DFT results

Task: estimate the r2SCAN0 result for Ba2LaSbO6 [Fm-3m].
Answer: calculated direct gap Eg,dir 7.080 eV

Task: estimate the HISS result for Sc3Rh2Pt [P4/mmm] (-3% biaxial strain in the (001) plane).
Answer: average volume per atom 16.8 Å³/atom

Q: What does r2SCAN meta-GGA give for hexagonal Ta2GaGe [P6_3/mmc]?
A: The N(E) within ~0.2 eV of EF is 0.544 states/eV per atom.

Task: estimate the DFT (PBEsol) result for trigonal Co3CuAl2 [P3m1] (pressure: 6 GPa).
Answer: average volume per atom 11.3 Å³/atom